Within EAM (force field), AgCo6Ni (space group #123) is found to have a shear modulus (VRH average) of 55.07 GPa, a Young's modulus E in the Hill approximation of 148.3 GPa, a c11 of 201.5 GPa, a c12 of 137.4 GPa, a c13 of 145.0 GPa and a c33 of 195.3 GPa.